Crystal  Symmetry  System  Functional  Result  experiment
Hg(NH2)Cl  Pmma  -  rev-vdW-DF2  density 5.50 g/cm³  Hg(NH2)Cl (phase not stated): density 5.38 g/cm³ (298 K)
Rh3IrP4Te4  R3  temperature: 600, bands: hse06, doping: 21  Boltzmann transport at a constant relaxation time (r²SCAN's bands fitted to HSE06's, with spin-orbit coupling)  Seebeck coefficient with 10²¹ electrons per cm³ at 600 K from the bands alone -124 μV/K; conductivity mass with 10²¹ electrons per cm³ at 600 K 1.23 mₑ; complexity factor with 10²¹ electrons per cm³ at 600 K 2.6; peak power factor with electrons at 600 K for 10 fs 35.3 μW/(cm K²); peak power factor with electrons at 600 K for 10 fs along the best axis 38.2 μW/(cm K²); ratio of the best axis's peak power factor with electrons at 600 K to the worst axis's at that doping 1.3  -
Sc2Al4WO12  R-3  -  r2SCAN  density 5.12 g/cm³; energy above competing phases 72 meV/atom; cohesive energy 6.58 eV/atom  -
LiMg6Ga2AlTe9  C222  -  r²SCAN+rVV10 with independent particles and HSE06's gap, at long wavelengths  long-wave birefringence by independent particles 0.114; long-wave refractive index by independent particles 2.71  -
ScHf5C6  P4/mmm  -  anisotropic Eliashberg theory in r²SCAN  superconducting temperature by anisotropic Eliashberg theory in r2SCAN 0.0 K  -
Y4Mg3In14Sn3N24  P3  -  r²SCAN, from the elastic constants  longitudinal sound speed of a polycrystal 5.87 km/s; shear sound speed of a polycrystal 3.05 km/s; Debye temperature from the elastic constants 410 K  -
SrRhAl4Si2  R-3m  -  r2SCAN  bulk modulus 77 GPa  -
LiAgSc2S4  Imma  -  r²SCAN+rVV10  computed band gap 1.23 eV  -
TcNi  Pmma  -  r2SCAN  net magnetic moment 0.00 μB/atom  -
V3ZnB8  P6/mmm  -  r2SCAN  net magnetic moment 0.00 μB/atom  -
TaVO4  I4_1md  -  HSE06, on the structure from r²SCAN+U  electronic permittivity 5.08  -
CaCu2O4  I4_1/a  -  Boltzmann equation in the hybrid HSE06  share of the lattice thermal conductivity that is tunnelling between modes at 300 K by the Boltzmann equation in HSE06 2.40 %; ratio of the best direction's lattice thermal conductivity to the worst's at 300 K by the Boltzmann equation in HSE06 1.46; lattice thermal conductivity in its worst direction at 300 K by the Boltzmann equation in HSE06 12.82 W/(m K); mean width of the phonons, as a share of their frequency, in HSE06 at 300 K 1.0 %; mean lattice thermal conductivity in HSE06 at 300 K 14.79 W/(m K)  -
ZrSnO4  Cmmm  temperature: 300  Boltzmann equation in r²SCAN  mean lattice thermal conductivity in r2SCAN at 300 K 29.5 W/(m K); lattice thermal conductivity in its worst direction at 300 K by the Boltzmann equation in r2SCAN 23.69 W/(m K); ratio of the best direction's lattice thermal conductivity to the worst's at 300 K by the Boltzmann equation in r2SCAN 1.66; mean width of the phonons, as a share of their frequency, at 300 K by the Boltzmann equation in r2SCAN 1.30 %; share of the lattice thermal conductivity that is tunnelling between modes at 300 K by the Boltzmann equation in r2SCAN 1.00 %  -
CuInSiTe4  I-4  temperature: 300  Boltzmann equation in r²SCAN  mean lattice thermal conductivity at 300 K by the Boltzmann equation in r2SCAN 3.93 W/(m K); lattice thermal conductivity in its worst direction at 300 K by the Boltzmann equation in r2SCAN 3.08 W/(m K); ratio of the best direction's lattice thermal conductivity to the worst's at 300 K by the Boltzmann equation in r2SCAN 1.42; mean width of the phonons, as a share of their frequency, at 300 K by the Boltzmann equation in r2SCAN 1.28 %; share of the lattice thermal conductivity that is tunnelling between modes at 300 K by the Boltzmann equation in r2SCAN 1.21 %  -
BaCu14O8  P3_121  -  r²SCAN+U  density 5.94 g/cm³; energy above competing phases 35 meV/atom  -
LiGaGeO4  P4_122  -  HSE06  computed band gap 4.76 eV  -